First-principles data

low-density amorphous InGaZnO$_{4}$ (5.53 g/cm³), Ga atom (neighbours O at 1.82, 1.82, 1.89 and 1.89 Å; nearest metal Zn at 2.90 Å; 4.36 Å from the defect) at interstitial H (charge 0; as H on metal; nearest metals Zn at 1.8 Å, In at 2.2 Å, In at 3.0 Å, Zn at 3.1 Å and Zn at 3.3 Å) | r²SCAN (remark: a learned potential made the glass; the structure isn't a minimum in HSE06; this form is never the stable one in HSE06) | s contribution to the local spin moment in the PAW sphere: 0.001 electrons | p-projected spin density integrated over the atomic PAW sphere: 0.002 electrons | atomic d spin population ρ$_{d}$ within the PAW radius: 0.001 electrons
amorphous Ga-Zn oxide (Ga:Zn = 5:1), O atom (neighbours Ga at 1.87 Å (which has 4 O), Ga at 1.87 Å (4 O), Ga at 1.89 Å (4 O); 2.83 Å from the defect) at an O vacancy holding one H (charge 0; as H on metal; the missing O was bonded to 3 Ga; nearest metals Ga at 1.7 Å, Ga at 1.8 Å, Ga at 2.0 Å, Ga at 3.2 Å and Ga at 3.5 Å) | r²SCAN (remark: a learned potential made the glass; this form is never the stable one in HSE06) | s contribution to the local spin moment in the PAW sphere: 0.008 electrons | p-projected spin density integrated over the atomic PAW sphere: 0.037 electrons
non-crystalline In–Ga–Zn oxide with [In]:[Ga]:[Zn] = 1:2:1, H atom (neighbours Zn at 1.94 Å (which has 4 O); nearest O at 2.18 and 2.59 Å) with the most spin in its sphere at interstitial H (charge 0; as H on metal; nearest metals Zn at 1.9 Å, Ga at 2.7 Å, Ga at 3.0 Å, Ga at 3.2 Å and Zn at 3.4 Å) | LAK on r²SCAN geometries (remark: a learned potential made the glass; the structure isn't a minimum in HSE06; this form is never the stable one in HSE06) | s contribution to the local spin moment in the PAW sphere: 0.304 electrons
non-crystalline In–Ga–Zn oxide with [In]:[Ga]:[Zn] = 2:1:2, Zn atom (neighbours O at 1.95, 1.98, 2.04 and 2.09 Å; nearest metal Zn at 2.92 Å; 3.44 Å from the defect) at an O vacancy holding one H (charge 0; as H on metal; the missing O was bonded to 1 In, 1 Ga and 1 Zn; nearest metals Ga at 1.8 Å, Zn at 1.9 Å, In at 2.7 Å, Zn at 3.0 Å and Zn at 3.3 Å) | r²SCAN (remark: a learned potential made the glass; it may ionize in a larger cell; this form is never the stable one in HSE06) | s contribution to the local spin moment in the PAW sphere: 0.006 electrons | p-projected spin density integrated over the atomic PAW sphere: 0.003 electrons | atomic d spin population ρ$_{d}$ within the PAW radius: 0.003 electrons
non-crystalline In–Ga–Zn oxide with [In]:[Ga]:[Zn] = 1:1:2, O atom (neighbours Zn at 2.01 Å (which has 4 O), Zn at 2.07 Å (4 O), In at 2.10 Å (4 O), In at 2.11 Å (5 O); 3.06 Å from the defect) at an O vacancy (charge +1; the missing O was bonded to 1 In and 3 Zn; nearest metals Zn at 1.9 Å, In at 1.9 Å, Zn at 2.3 Å, Zn at 2.5 Å and Zn at 3.5 Å) | HSE06 on r²SCAN geometries (remark: a learned potential made the glass; this form is never the stable one in HSE06) | s contribution to the local spin moment in the PAW sphere: 0.007 electrons | p-projected spin density integrated over the atomic PAW sphere: 0.071 electrons
non-crystalline In–Ga–Zn oxide with [In]:[Ga]:[Zn] = 2:1:3, Zn atom (neighbours O at 1.93, 1.94, 2.11 and 2.17 Å; H at 2.05 Å; nearest metal Zn at 2.87 Å; 2.05 Å from the defect) at interstitial H (charge 0; as H on metal; nearest metals Zn at 1.7 Å, Zn at 1.8 Å, Zn at 2.1 Å, Zn at 3.5 Å and Ga at 3.5 Å) | HSE06 on r²SCAN geometries (remark: a learned potential made the glass; the structure isn't a minimum in HSE06; this form is never the stable one in HSE06) | s contribution to the local spin moment in the PAW sphere: -0.004 electrons | p-projected spin density integrated over the atomic PAW sphere: 0.001 electrons | atomic d spin population ρ$_{d}$ within the PAW radius: 0.018 electrons
amorphous ternary oxide containing indium and gallium in a mole ratio of 1 to 5, Ga atom (neighbours O at 1.84, 1.86, 1.87 and 1.89 Å; nearest metal Ga at 3.08 Å; 4.4 Å from the defect) at an O vacancy (charge +1; the missing O was bonded to 1 In and 2 Ga; nearest metals Ga at 1.6 Å, Ga at 1.7 Å, In at 2.6 Å, Ga at 3.3 Å and In at 3.7 Å) | LAK on r²SCAN geometries (remark: a learned potential made the glass; this form is never the stable one in HSE06) | s contribution to the local spin moment in the PAW sphere: 0.004 electrons | p-projected spin density integrated over the atomic PAW sphere: 0.005 electrons | atomic d spin population ρ$_{d}$ within the PAW radius: 0.001 electrons
amorphous In-Ga-Zn oxide (In:Ga:Zn = 1:4:1), O atom (neighbours Ga at 1.86 Å (which has 4 O), In at 2.12 Å (3 O), In at 2.17 Å (6 O); 3.28 Å from the defect) at an O vacancy (charge +1; the missing O was bonded to 1 In and 2 Ga; nearest metals In at 1.6 Å, Ga at 2.6 Å, Ga at 3.1 Å, Zn at 3.3 Å and Ga at 3.4 Å) | HSE06 on r²SCAN geometries (remark: a learned potential made the glass; this form is never the stable one in HSE06) | s contribution to the local spin moment in the PAW sphere: 0.007 electrons | p-projected spin density integrated over the atomic PAW sphere: 0.047 electrons
amorphous Ga-Zn oxide (Ga:Zn = 2:1), Ga atom (neighbours O at 1.82, 1.84 and 1.88 Å; nearest metal Ga at 2.80 Å; 1.48 Å from the defect) at an O vacancy (charge +1; the missing O was bonded to 3 Ga; nearest metals Ga at 1.5 Å, Ga at 2.0 Å, Ga at 2.9 Å, Zn at 3.4 Å and Ga at 3.5 Å) | r²SCAN (remark: a learned potential made the glass; this form is never the stable one in HSE06) | s contribution to the local spin moment in the PAW sphere: 0.051 electrons | p-projected spin density integrated over the atomic PAW sphere: 0.082 electrons | atomic d spin population ρ$_{d}$ within the PAW radius: 0.014 electrons
non-crystalline In–Ga–Zn oxide with [In]:[Ga]:[Zn] = 1:3:2, Ga atom (neighbours O at 1.86, 1.86, 1.89 and 1.98 Å; nearest metal Ga at 2.98 Å; 2.1 Å from the defect) at an O vacancy (charge +1; the missing O was bonded to 1 In and 2 Ga; nearest metals In at 2.1 Å, Ga at 2.1 Å, Ga at 2.8 Å, Ga at 3.2 Å and Ga at 3.3 Å) | HSE06 on r²SCAN geometries (remark: a learned potential made the glass; it may ionize in a larger cell; this form is never the stable one in HSE06) | s contribution to the local spin moment in the PAW sphere: 0.011 electrons | p-projected spin density integrated over the atomic PAW sphere: 0.008 electrons | atomic d spin population ρ$_{d}$ within the PAW radius: 0.008 electrons
amorphous ternary oxide containing indium and zinc in a mole ratio of 5 to 1, In atom (neighbours O at 2.14, 2.17, 2.30 and 2.33 Å; nearest metal Zn at 2.86 Å; 2.98 Å from the defect) with the most spin in its sphere at an O vacancy (charge +1; the missing O was bonded to 3 In; nearest metals In at 2.3 Å, In at 2.4 Å, In at 2.8 Å, In at 3.0 Å and In at 3.2 Å) | LAK on r²SCAN geometries (remark: a learned potential made the glass; it may ionize in a larger cell; this form is never the stable one in HSE06) | s contribution to the local spin moment in the PAW sphere: 0.145 electrons | p-projected spin density integrated over the atomic PAW sphere: 0.067 electrons | atomic d spin population ρ$_{d}$ within the PAW radius: 0.000 electrons
amorphous Ga-Zn oxide (Ga:Zn = 1:1), Zn atom (neighbours O at 1.89, 1.93 and 1.97 Å; nearest metal Ga at 2.77 Å; 3.61 Å from the defect) at an O vacancy holding one H (charge 0; as H on metal; the missing O was bonded to 1 Ga and 3 Zn; nearest metals Zn at 2.0 Å, Zn at 2.0 Å, Ga at 2.0 Å, Zn at 2.1 Å and Zn at 3.6 Å) | LAK on r²SCAN geometries (remark: a learned potential made the glass; this form is never the stable one in HSE06) | s contribution to the local spin moment in the PAW sphere: 0.035 electrons | p-projected spin density integrated over the atomic PAW sphere: 0.048 electrons | atomic d spin population ρ$_{d}$ within the PAW radius: 0.015 electrons